Simulation summary

crystal	space group	system	theory	result
Cd5ZnS6	P3m1, trigonal	+1% biaxial strain in the (0001) plane	PBEsol	strain normal to the (0001) plane -0.870 %
ReNiBi	F-43m, cubic	-	MACE-MPA-0 (machine-learned potential)	lowest optical phonon at the zone centre (negative if imaginary) 86.86 cm⁻¹
TiNbSe4	Cmmm, orthorhombic	-	PBEsol	density 5.673 g/cm³; mean distance to the nearest neighbour 2.497 Å; lattice constant a 8.761 Å; lattice constant b 8.875 Å; lattice constant c 3.439 Å; mean distance from the Se site to its 3 nearest neighbours 2.531 Å
Cd2STe	P3m1, trigonal	-	WC	theoretical band gap 0.0 eV